Calculated properties

Calculations on the (331) surface plane of cubic W3Ir2ZnC in Fd-3m with DFT-PBEsol yield a surface energy of 2.66 J/m².